## amorphous SiO2 surface with an OH density of 4.1 nm⁻², (cyclopentadienyl)tris(dimethylamido)hafnium adsorbed on a full inhibitor layer of 1,3-dimethylimidazol-2-ylidene (bound by IMe + H* → C5H9N2*; 0.7 per nm²), slab cell with a surface area of 1.45 nm²
transition-state theory on r2SCAN+rVV10 results
remark: not checked against measurements; one patch of a glass that a learned potential made; the slab has a lower form; with estimated vibrations
log10(k_des/s⁻¹) for molecular desorption at 150 °C: 12.2

## the gas-phase ion-pair formation e⁻ + NHBr2 → NBr2⁺ + H⁻ + e⁻
CCSD(T)//ωB97X-D3(BJ) results
remark: not checked against measurements
thermochemical onset at 0 K: 12.30 eV

## TS of the silylation Ti(CH3)Cl3(g) + SiH4(g) → Ti(SiH3)(CH3)Cl2(g) + HCl(g), singlet-state reaction
ωB97X-D3(BJ) results
imaginary frequency ν‡ (absolute value): 369 cm^-1
length of the extra titanium-hydrogen bond connecting the two reaction partners: 2.08 Å
Ti-H Mayer bond order (extra bond between the reactants): 0.14
length of the extra carbon-silicon bond connecting the two reaction partners: 2.69 Å
C-Si Mayer bond order (extra bond between the reactants): 0.12
Hirshfeld group charge Q of the atoms originating from the first reactant: -0.05 e

## W(110) surface carrying 28.3 adsorbed oxygen atoms per nm², with no termination before adsorption, removal of one surface atom as WO(g), A = 0.85 nm² per surface cell
r2SCAN+rVV10 results
remark: not checked against measurements; a rebuilt layer, which a real surface needn't reach; an upper bound
energy cost of removal at the easiest site found, with any ligands abstracted from the surface: 11.35 eV

## Pt (Fm-3m), free-standing [110] NW (diameter 1.72 nm), 43 atoms per unit cell
PBEsol results
fractional coordination loss 1 − ⟨Z⟩/Z_bulk of the ideal cut (neighbors within 3.32 Å): 14 %
fraction of undercoordinated atoms in the ideal bulk-cut structure: 47 %

## unsupported 6-cation-layer (001) slab cleaved from ferroelectric o-ZrO2 (Pca21), polar axis along c, 1 H2O adsorbed on each surface and 1 H⁺ transferred from the positive to the negative surface per 27 Å² cell
one-shot HSE06 on r2SCAN+rVV10 orbitals and geometries results
remark: not checked against measurements; sensitive to the arrangement of H; the k-mesh can miss a band edge
ionization energy at the positive polar face: 7.59 eV
VBM depth below the vacuum level of the negative polar face: 6.61 eV
χ (P⁺ surface): 2.32 eV
electron affinity χ of the negatively poled surface: 1.35 eV
computed electronic band gap (counting any surface states): 5.3 eV

## beta-Si3N4 (P6_3/m), tantalum at the silicon position, lowest-energy configuration for each charge state
r²SCAN results
remark: not checked against measurements
relaxation volume in charge state +1 with the Fermi level at the valence band maximum: 9.3 Å3
defect relaxation volume in charge state +1 at EF = E_CBM: 11.6 Å3
gradient of formation energy against tensile biaxial strain, (001) plane, charge +1, p-type limit (EF at VBM): -190 meV/%
minimum ∂E_form/∂ε over orientations, uniaxial tension along [100] with lateral relaxation, charge state +1, Fermi level at Ev: -94 meV/%
maximum strain derivative of the defect formation energy over orientations, uniaxial tension along [100], charge state +1, Fermi level at the VBM: -27 meV/%

## a-InGaZnO (In:Ga:Zn = 2:1:1), Zn atom (neighbours O at 1.95, 2.00 and 2.01 Å; H at 1.65 Å; nearest metal Zn at 3.02 Å; 1.65 Å from the defect) at an O vacancy holding one H (charge -1; as H on metal; the missing O was bonded to 1 In, 1 Ga and 2 Zn; nearest metals In at 1.8 Å, Zn at 2.0 Å, Zn at 2.3 Å, Ga at 2.7 Å and Ga at 3.5 Å)
HSE06 on r2SCAN geometries results
remark: such values missed their lab check; a learned potential made the glass; it may ionize in a larger cell; metals trap two of the electrons, and in HSE06 such forms are almost never as stable as charge +1
zinc-67 quadrupolar coupling C_Q: 20.0 MHz
asymmetry parameter η of the electric field gradient tensor: 0.69